Computed values

WC gives WCu [P4/nmm] a DOS within ~0.2 eV of EF of 0.520 states/eV per atom and a mean magnitude of the group velocity on the Fermi surface of 4.050 10⁵ m/s.
PBE predicts that Ni2AlSb [P4mm, No. 99] (-3% biaxial strain in the (100) plane) has a DOS within ~0.2 eV of EF of 0.406 states/eV per atom, a mean magnitude of the group velocity on the Fermi surface of 4.787 10⁵ m/s and a mean in-plane normal stress in the tension-positive convention of -4.181 GPa.